Computed values

Task: estimate the PET-OMAD-S (machine-learned potential) result for orthorhombic Ga3In3Cu2P4S4 (space group I222, #23).
Answer: formation energy per atom -0.42 eV/atom

Task: estimate the r²SCAN result for monoclinic Sn2Pt3Pd5Zr8Ge2Si4 (space group Cm, #8).
Answer: formation energy per atom -0.95 eV/atom

Q: What does BEEF-vdW give for monoclinic PbCs4Ge3Sb4 (space group Cm, #8) (remark: doubtful: it includes the strain energy of another functional's geometry)?
A: The formation energy per atom is -0.26 eV/atom.

When SnO2 (P42/mnm) is measured, the formation enthalpy is -138.1 kcal/mol (291 K).
Q: What does MACE-MPA-0 (machine-learned potential) give for α-PbO2-type tin dioxide (space group Pbcn, #60)?
A: The formation energy per atom is -1.81 eV/atom.

Task: estimate the PBEsol result for BaZn2Sb2 (space group P-3m1).
Answer: formation energy per atom -0.48 eV/atom

Q: What does MACE-MPA-0+D3(BJ) (machine-learned potential) give for monoclinic GaAgP2S6 (space group C2, #5)?
A: The formation energy per atom is -0.41 eV/atom.

Q: What does HSE06+D3(BJ) give for tetragonal Nb8Se3S (space group I4mm, #107)?
A: The formation energy per atom is -0.72 eV/atom.

Q: What does r²SCAN give for monoclinic Ti3HfP5 (space group Cm, #8)?
A: The formation energy per atom is -1.06 eV/atom.

Task: estimate the r²SCAN+D3(BJ) result for a sheet of Hf2Zr2VSe10 (space group C2/m) (1 layer).
Answer: formation energy per atom -1.30 eV/atom

Task: estimate the r²SCAN result for hexagonal Zr5HfO6 (space group P-62m, #189).
Answer: formation energy per atom -2.90 eV/atom

Task: estimate the HSE06 result for tetragonal NbZrN (space group P4/nmm, #129) (remark: doubtful: it includes the strain energy of another functional's geometry).
Answer: formation energy per atom -1.22 eV/atom

Task: estimate the LDA result for cubic Ga4CaSr (space group F-43m, #216) (remark: doubtful: it includes the strain energy of another functional's geometry).
Answer: formation energy per atom -0.47 eV/atom

Q: What does LDA give for monoclinic Ge5S6 (space group C2/m, #12) (remark: doubtful: it includes the strain energy of another functional's geometry)?
A: The formation energy per atom is -0.36 eV/atom.

Q: What does PET-MAD-S 1.6 (machine-learned potential) give for rhombohedral AlBAs2 (space group R3m, #160)?
A: The formation energy per atom is -0.14 eV/atom.

Task: estimate the rev-vdW-DF2 result for monoclinic In6TeS3Se2 (space group Cm, #8).
Answer: formation energy per atom -0.50 eV/atom

Q: What does r²SCAN+SOC give for orthorhombic IrTi (space group Cmcm, #63) (remark: doubtful: it includes the strain energy of another functional's geometry)?
A: The formation energy per atom is -0.95 eV/atom.

Task: estimate the SevenNet-0 (machine-learned potential) result for SrLaF5 (space group C2/c).
Answer: formation energy per atom -4.00 eV/atom

Q: What does r²SCAN give for Cs4H2FBr (space group Pmmm)?
A: The formation energy per atom is -1.34 eV/atom.

Q: What does r²SCAN give for orthorhombic GaPd4La (space group Cmmm, #65)?
A: The formation energy per atom is -0.84 eV/atom.

Q: What does vdW-DF-cx give for monoclinic Ir2Ba2SO3 (space group Pm, #6)?
A: The formation energy per atom is -1.60 eV/atom.

Task: estimate the r²SCAN result for orthorhombic lead hafnate (space group Ima2, #46).
Answer: formation energy per atom -2.79 eV/atom

Task: estimate the PET-OMat-S (machine-learned potential) result for monoclinic Ga8Cu3Ge4 (space group C2, #5).
Answer: formation energy per atom 0.03 eV/atom

Task: estimate the SevenNet-0 (machine-learned potential) result for Y3ScO6 (space group R-3).
Answer: formation energy per atom -3.60 eV/atom

Q: What does OFR2 give for Hf3Zr4TiN8 (space group P3m1) (remark: doubtful: it includes the strain energy of another functional's geometry)?
A: The formation energy per atom is -1.93 eV/atom.

Task: estimate the HSE06 result for orthorhombic Rh8MoTa (space group Cmmm, #65).
Answer: formation energy per atom -0.20 eV/atom

Q: What does r²SCAN give for Fe3RuAl12 (space group Amm2)?
A: The formation energy per atom is -0.29 eV/atom.

Task: estimate the PBEsol result for Ca2Zn3 (space group Immm).
Answer: formation energy per atom -0.25 eV/atom

Task: estimate the PBEsol result for cubic AgNi4Nb (space group F-43m, #216).
Answer: formation energy per atom -0.18 eV/atom

Task: estimate the r²SCAN+rVV10 result for hexagonal Sn2MnZr6 (space group P-62m, #189).
Answer: formation energy per atom -0.38 eV/atom

Q: What does PBEsol give for hexagonal Al2MgB6 (space group P6/mmm, #191)?
A: The formation energy per atom is -0.14 eV/atom.

Task: estimate the HSE06 result for Ti2NbWCo2 (space group I4/mmm) (remark: doubtful: it includes the strain energy of another functional's geometry).
Answer: formation energy per atom 0.03 eV/atom

Task: estimate the r²SCAN+D3(BJ) result for Sr2CaI6 (space group C2/m).
Answer: formation energy per atom -2.17 eV/atom